crystal; symmetry; system; theory; remark; result
hafnium nitride (HfN); P63/mmc; -; DFT-LDA; doubtful; avg. Fermi velocity vF 5.108 10⁵ m/s
NiSc; Pm-3m; (001) in-plane biaxial strain of +3%, no out-of-plane cell relaxation; DFT (PBEsol); -; "avg. Fermi velocity vF 5.895 10⁵ m/s; E_strain 21.09 meV per atom; mean in-plane normal stress in the tension-positive convention 7.103 GPa"